Calculated properties

compound; symmetry; theory; theoretical band gap [eV]
triclinic NiVO3; No. 2; r2SCAN; 0.54